Calculated properties

Within rev-vdW-DF2, CCCCC adsorbed on Al/Cu-terminated θ-CuAl2(101) (remark: the surface itself rearranges) is found to have a net Bader charge of the adsorbate of -2.87 e, a work-function difference between the surface with and without the adsorbate, one adsorbate per 1.41 nm² of 0.20 eV and a maximum harmonic vibrational wavenumber of the adsorbate of 1865 cm^-1.
CoCp2 adsorbed on Ge(100)-(2×1), with one OH and one H on each dimer, and every OH on the same side of the row (non-dissociative adsorption, θ = 0.78 nm⁻²) was studied in r²SCAN+rVV10 (remark: the gap nearly closes, so it's sensitive to the cell and method), where its net Bader charge of the adsorbate equals 0.15 e, its vacuum level shift upon adsorption equals -0.62 eV and its adsorbate magnetic moment, Hirshfeld spin analysis, magnitude equals 0.87 μ_B.
Within r²SCAN+rVV10, SiH2(NEt2)2 adsorbed on fluorinated bixbyite Y2O3(111), with 3.1 bridging F per nm² (non-dissociative adsorption, θ = 0.52 nm⁻²) is found to have a net Bader charge of the adsorbate of 0.04 e and a vacuum level shift upon adsorption of -0.03 eV.
SiH3 on Si/Ru(10-15) at an Si precoverage of 5.9 atoms/nm² (lateral cell area: 1.35 nm²) was studied in rev-vdW-DF2, where its net Bader charge of the adsorbate equals 0.24 e, its adsorption-induced work function change equals -0.21 eV and its maximum harmonic vibrational wavenumber of the adsorbate equals 2152 cm^-1.
Within r²SCAN+rVV10, SiH(NMe2)3 adsorbed on bare MgO(100) (coverage 0.71 per nm², intact) is found to have a net Bader charge of the adsorbate of -0.12 e and a vacuum level shift upon adsorption of -0.56 eV.
Al(N(CH3)2)3 adsorbed on Al/Ni-terminated NiAl(110) precovered with 1.2 iPr-amd per nm² (1.64 nm² cell, iPr-amd: N,N'-diisopropylacetamidinate) was studied in rev-vdW-DF2, where its net Bader charge of the adsorbate equals -0.38 e, its adsorption-induced work function change equals -0.12 eV and its maximum harmonic vibrational wavenumber of the adsorbate equals 3056 cm^-1.
Within rev-vdW-DF2, the SiHCl2 adsorbate on a tetragonal MoSi2(112) slab with Si termination and a pre-existing Cl adlayer of 8.1 atoms nm⁻² (lateral cell area: 1.24 nm²) (remark: the surface itself rearranges; the layer rearranges into a lower form than its reference; the layer has a lower arrangement that the search missed; may include a further rebuilding of the surface) is found to have a net Bader charge of the adsorbate of 0.03 e, an adsorption-induced work function change of 0.08 eV and a maximum harmonic vibrational wavenumber of the adsorbate of 2200 cm^-1.
Within rev-vdW-DF2, OH adsorbed on η2-CuAl(001) terminated by Al and Cu (axes b < c < a) is found to have a net Bader charge of the adsorbate of -0.93 e, a work-function difference between the surface with and without the adsorbate, one adsorbate per 1.23 nm² of -0.15 eV and a maximum harmonic vibrational wavenumber of the adsorbate of 3598 cm^-1.
Within rev-vdW-DF2, Al(CH2CHCH2)I adsorbed on Al-terminated Ni2Al3(10-11) (remark: some starts fell apart, so it may be short-lived) is found to have a net Bader charge of the adsorbate of -1.63 e, a work-function difference between the surface with and without the adsorbate, one adsorbate per 1.21 nm² of 0.32 eV and a maximum harmonic vibrational wavenumber of the adsorbate of 3015 cm^-1.
Rh(CH2CHCH2)3 on I/Rh(111) at an I precoverage of 3.8 atoms/nm² (lateral cell area: 1.57 nm²) was studied in rev-vdW-DF2, where its net Bader charge of the adsorbate equals 0.21 e, its adsorption-induced work function change equals -0.79 eV and its maximum harmonic vibrational wavenumber of the adsorbate equals 3125 cm^-1.
Within r²SCAN+rVV10, Ru(C5H5)2 adsorbed on the clean Cu(100) surface (non-dissociative adsorption, θ = 0.99 nm⁻²) (remark: partly dissociated, with a bond stretched by over 18%) is found to have a net Bader charge of the adsorbate of -0.39 e and a work function change upon adsorption of -1.21 eV.
Within rev-vdW-DF2, CH3CH2CCHCHCHCH on the Co/Si-terminated (110) surface of CoSi2 is found to have a net Bader charge of the adsorbate of -2.19 e, a work-function difference between the surface with and without the adsorbate, one adsorbate per 1.21 nm² of -0.58 eV and a maximum harmonic vibrational wavenumber of the adsorbate of 3021 cm^-1.
TSA adsorbed on bare GaAs(110) (non-dissociative adsorption, θ = 0.74 nm⁻²) was studied in r²SCAN+rVV10, where its net Bader charge of the adsorbate equals 0.02 e and its vacuum level shift upon adsorption equals -0.49 eV.
Within rev-vdW-DF2, BH2 adsorbed on Ir(111) precovered with 7.8 Cl per nm² (1.03 nm² cell) (remark: the layer rearranges into a higher form than its reference, and a lower one may exist; an adsorbed state may be short-lived; the search may have missed a lower arrangement of the layer) is found to have a net Bader charge of the adsorbate of 0.29 e, an adsorption-induced work function change of -0.18 eV and a maximum harmonic vibrational wavenumber of the adsorbate of 2553 cm^-1.
TiO(CH3CH(CH3)O) adsorbed on N/Ti-terminated TiN(100) was studied in rev-vdW-DF2, where its net Bader charge of the adsorbate equals -0.43 e, its work-function difference between the surface with and without the adsorbate, one adsorbate per 1.07 nm² equals 0.10 eV and its maximum harmonic vibrational wavenumber of the adsorbate equals 3016 cm^-1.
Within rev-vdW-DF2, Si3H8 on the Co/Si-terminated (100) surface of CoSi at an initial CO coverage of 3.4 nm⁻² (lateral cell area: 1.17 nm²) (remark: it may split as it lands) is found to have a net Bader charge of the adsorbate of -0.09 e, an adsorption-induced work function change of -0.19 eV and a maximum harmonic vibrational wavenumber of the adsorbate of 2159 cm^-1.
Within rev-vdW-DF2, adsorbed N2 on Mo(110) with preadsorbed N(CH3)2 at 4.5 per nm² (lateral cell area: 1.12 nm²) is found to have a net Bader charge of the adsorbate of -1.44 e, an adsorption-induced work function change of 0.12 eV and a maximum harmonic vibrational wavenumber of the adsorbate of 1108 cm^-1.
Within r²SCAN+rVV10, SiMe3(NMe2) adsorbed on hydroxylated monoclinic ZrO2(-111), with 2.3 terminal OH, 2.3 bridging OH and 2.3 H2O per nm² (non-dissociative adsorption, θ = 0.75 nm⁻²) is found to have a net Bader charge of the adsorbate of 0.07 e and a vacuum level shift upon adsorption of -0.62 eV.
H2 on silicon-terminated tetragonal WSi2(112) with a pre-existing CH coverage of 4.8 per nm² (lateral cell area: 1.24 nm²) was studied in rev-vdW-DF2 (remark: the surface itself rearranges), where its net Bader charge of the adsorbate equals -0.01 e, its adsorption-induced work function change equals 0.01 eV and its maximum harmonic vibrational wavenumber of the adsorbate equals 4248 cm^-1.
Within r²SCAN+rVV10, acetic acid adsorbed on GaN(0001), with three Cl for every four top Ga atoms (coverage 0.95 per nm², intact) (remark: the slab has an unscreened polarization field; a bond of the surface opens) is found to have a net Bader charge of the adsorbate of 0.03 e and a vacuum level shift upon adsorption of -0.23 eV.
Within rev-vdW-DF2, IrCl(CO) adsorbed on the mixed aluminum/iridium-terminated (110) face of IrAl already covered with 4.9 iodine atoms per square nanometer (lateral cell area: 1.02 nm²) is found to have a net Bader charge of the adsorbate of -1.26 e, an adsorption-induced work function change of 0.70 eV and a maximum harmonic vibrational wavenumber of the adsorbate of 1792 cm^-1.
Within rev-vdW-DF2, RuF5 adsorbed on the C2H5-precovered Al-terminated RuAl(100) surface (4.7 C2H5/nm²) (lateral cell area: 1.07 nm²) (remark: the layer rearranges into a higher form than its reference, and a lower one may exist; it may split as it lands) is found to have a net Bader charge of the adsorbate of -2.95 e, an adsorption-induced work function change of 1.34 eV and a maximum harmonic vibrational wavenumber of the adsorbate of 564 cm^-1.
Within r²SCAN+rVV10, 3DMAS on a bare Al(111) slab (non-dissociative adsorption, θ = 0.91 nm⁻²) (remark: some Bader basins are ill defined) is found to have a net Bader charge of the adsorbate of -0.10 e.
RhCl3 adsorbed on silicon-terminated RhSi(011) with the MnP structure (lattice axes b < a < c) and a precoverage of 7.6 Cl per nm² (lateral cell area: 1.58 nm²) was studied in rev-vdW-DF2 (remark: the layer rearranges into a higher form than its reference, and a lower one may exist; an adsorbed state may be short-lived), where its net Bader charge of the adsorbate equals -1.43 e, its adsorption-induced work function change equals -0.04 eV and its maximum harmonic vibrational wavenumber of the adsorbate equals 314 cm^-1.